Simulation summary

Q: What does LDA give for TaPt6Al (P4/mmm)?
A: The electronic density of states near the Fermi level (within about 0.2 eV) is 0.209 states/eV per atom.